{"formula": "Hf6Co2Pt", "sg": "Immm", "xc": "DFT (r2SCAN)", "hafnium 5d occupation number per atom": 3.0, "centre of gravity of the occupied Hf 5d states with respect to the Fermi energy [eV]": -2.16, "cobalt 3d occupation number per atom": 7.9, "centre of gravity of the occupied Co 3d states with respect to the Fermi energy [eV]": -2.21, "platinum 5d occupation number per atom": 8.8, "centre of gravity of the occupied Pt 5d states with respect to the Fermi energy [eV]": -4.18}
{"formula": "Sc7In3N2", "sg": "Cmmm", "xc": "DFT (r2SCAN)", "nitrogen 2p occupation number per atom": 4.2, "centre of gravity of the occupied N 2p states with respect to the Fermi energy [eV]": -4.45}
{"formula": "hexagonal GaCsGeO₄", "sg": "#173", "xc": "DFT (r2SCAN)", "germanium 4s occupation number per atom": 0.5, "occupied Ge 4s band center relative to the valence band maximum [eV]": -6.85, "germanium 4p occupation number per atom": 1.0, "occupied Ge 4p band center relative to the valence band maximum [eV]": -3.54, "oxygen 2p occupation number per atom": 5.1, "occupied O 2p band center relative to the valence band maximum [eV]": -1.67}
{"formula": "tetragonal SnPd₆Zr", "sg": "#123", "xc": "DFT (r2SCAN)", "tin 5p occupation number per atom": 2.5, "centre of gravity of the occupied Sn 5p states with respect to the Fermi energy [eV]": -4.44}
{"formula": "AlPaGeO6", "sg": "P-31c", "xc": "DFT (r2SCAN)", "aluminum 3p occupation number per atom": 0.6, "occupied Al 3p band center relative to the valence band maximum [eV]": -3.67, "protactinium 6d occupation number per atom": 1.5, "occupied Pa 6d band center relative to the valence band maximum [eV]": -3.46, "protactinium 5f occupation number per atom": 1.4, "occupied Pa 5f band center relative to the valence band maximum [eV]": -1.92}
{"formula": "cubic IrRhMgGe", "sg": "#216", "xc": "DFT (r2SCAN)", "germanium 4p occupation number per atom": 3.0, "centre of gravity of the occupied Ge 4p states with respect to the Fermi energy [eV]": -5.40}
{"formula": "hexagonal SnAl₅Sr₂Ba₃", "sg": "#187", "xc": "DFT (r2SCAN)", "tin 5p occupation number per atom": 4.2, "centre of gravity of the occupied Sn 5p states with respect to the Fermi energy [eV]": -0.99}
{"formula": "AcCoH6", "sg": "R-3m", "xc": "DFT (r2SCAN)", "hydrogen 1s occupation number per atom": 1.1, "occupied H 1s band center relative to the valence band maximum [eV]": -2.72}
{"formula": "monoclinic Pd₂La₅O₁₂", "sg": "#12", "xc": "DFT (r2SCAN)", "oxygen 2p occupation number per atom": 4.7, "centre of gravity of the occupied O 2p states with respect to the Fermi energy [eV]": -1.90}
{"formula": "WMo3Te2Se4S2", "sg": "P3m1", "xc": "r2SCAN+rVV10", "tellurium 5p occupation number per atom": 4.1, "centre of gravity of the occupied Te 5p states with respect to the Fermi energy [eV]": -3.46, "selenium 4p occupation number per atom": 4.2, "centre of gravity of the occupied Se 4p states with respect to the Fermi energy [eV]": -3.81, "sulfur 3p occupation number per atom": 4.3, "centre of gravity of the occupied S 3p states with respect to the Fermi energy [eV]": -4.36}
{"formula": "KUOS2", "sg": "P21/m", "xc": "r2SCAN+rVV10", "oxygen 2p occupation number per atom": 4.4, "occupied O 2p band center relative to the valence band maximum [eV]": -3.69, "sulfur 3p occupation number per atom": 4.5, "occupied S 3p band center relative to the valence band maximum [eV]": -2.16}
{"formula": "α-rubidium azide", "sg": "#140", "xc": "DFT (r2SCAN)", "rubidium 4p occupation number per atom": 6.0, "occupied Rb 4p band center relative to the valence band maximum [eV]": -9.64, "nitrogen 2p occupation number per atom": 3.3, "occupied N 2p band center relative to the valence band maximum [eV]": -3.96}
{"formula": "Ba3Bi2TeO9", "sg": "P-3c1", "xc": "DFT (r2SCAN)", "tellurium 5s occupation number per atom": 0.7, "occupied Te 5s band center relative to the valence band maximum [eV]": -9.63, "tellurium 5p occupation number per atom": 1.3, "occupied Te 5p band center relative to the valence band maximum [eV]": -5.57, "oxygen 2p occupation number per atom": 5.2, "occupied O 2p band center relative to the valence band maximum [eV]": -2.61}
{"formula": "trigonal PbLi₂Rb₃Cl₉", "sg": "#164", "xc": "r2SCAN+rVV10", "rubidium 4p occupation number per atom": 6.0, "occupied Rb 4p band center relative to the valence band maximum [eV]": -8.94, "lead 6s occupation number per atom": 1.3, "occupied Pb 6s band center relative to the valence band maximum [eV]": -8.59, "lead 6p occupation number per atom": 1.7, "chlorine 3p occupation number per atom": 5.6}
{"formula": "tetragonal Zn₂Rh₄FeZr", "sg": "#123", "xc": "DFT (r2SCAN)", "zinc 3d occupation number per atom": 10, "centre of gravity of the occupied Zn 3d states with respect to the Fermi energy [eV]": -6.94}
{"formula": "monoclinic Al₂La₂Ge₂C", "sg": "#12", "xc": "DFT (r2SCAN)", "lanthanum 5d occupation number per atom": 1.9, "lanthanum 4f occupation number per atom": 0.2, "centre of gravity of the occupied La 4f states with respect to the Fermi energy [eV]": -1.61, "aluminum 3p occupation number per atom": 1.7, "germanium 4s occupation number per atom": 1.3, "centre of gravity of the occupied Ge 4s states with respect to the Fermi energy [eV]": -8.32}